formula  case  method  remark  log10 of the rate constant for desorption in s⁻¹ at 200 °C  log10 of the rate constant for desorption in s⁻¹ at 300 °C  log10 of the rate constant for desorption in s⁻¹ at 400 °C
CH₃CH₂CH₃(ads) on CoSi₂(110) with Co/Si termination  -  detailed balance with unit sticking on r2SCAN+rVV10//rev-vdW-DF2  the same calculation in rev-vdW-DF2 missed its lab check on binding energies  11.1  11.8  12.2
AlCp adsorbed on Al-terminated D023-ZrAl3(110)  -  detailed balance with unit sticking on r2SCAN+rVV10//rev-vdW-DF2  the same calculation in rev-vdW-DF2 missed its lab check on binding energies  -5.6  -1.9  0.7
Al(CH3CH(CH2)CH3)3 adsorbed on Al/Cu-terminated θ-CuAl2(101)  -  detailed balance with unit sticking on rev-vdW-DF2  this method missed its lab check on binding energies; some starts fell apart, so it may be short-lived  6.3  8.3  9.7
Si₂H₆ adsorbed on the (010) surface of NiSi with mixed Ni/Si termination (lattice parameters b < a < c)  -  detailed balance with unit sticking on optB88-vdW//rev-vdW-DF2  the same calculation in rev-vdW-DF2 missed its lab check on binding energies; an adsorbate has partly split  3.4  5.8  7.6
HCl adsorbed on Al-terminated Ni2Al3(10-11)  -  detailed balance with unit sticking on optB88-vdW//rev-vdW-DF2  the same calculation in rev-vdW-DF2 missed its lab check on binding energies; some starts fell apart, so it may be short-lived  11.0  11.5  11.7
PtF3 adsorbed on Pt(111)  -  detailed balance with unit sticking on RPBE//rev-vdW-DF2  the same calculation in rev-vdW-DF2 missed its lab check on binding energies  -5.7  -1.6  1.3
Cu(iPr-amd) adsorbed on Al/Cu-terminated η2-CuAl(001) (axes b < c < a)  iPr-amd: N,N'-diisopropylacetamidinate  detailed balance with unit sticking on optB88-vdW//rev-vdW-DF2  the same calculation in rev-vdW-DF2 missed its lab check on binding energies  -26.5  -18.5  -12.9
SiH₃Cl–ScSi(010) adsorption system (scandium/silicon surface termination, Miller indices in the c < a < b setting)  -  detailed balance with unit sticking on RPBE//rev-vdW-DF2  the same calculation in rev-vdW-DF2 missed its lab check on binding energies; some starts fell apart, so it may be short-lived  9.2  10.4  11.3
Ru(CO)₅(ads) on RuAl(110) with Al/Ru termination  -  detailed balance with unit sticking on rev-vdW-DF2  this method missed its lab check on binding energies; a pose with a barely broken bond is lower; some starts fell apart, so it may be short-lived  -26.0  -18.1  -12.6
Al(N(CH₃)₂)3 on Al-terminated NiAl(100)  -  detailed balance with unit sticking on optB88-vdW//rev-vdW-DF2  the same calculation in rev-vdW-DF2 missed its lab check on binding energies  -17.6  -11.2  -6.8
SiI3OCH3 adsorbed on Si-terminated ZrSi2(021) (axes c < a < b)  -  detailed balance with unit sticking on optB88-vdW//rev-vdW-DF2  the same calculation in rev-vdW-DF2 missed its lab check on binding energies  8.3  9.9  11.0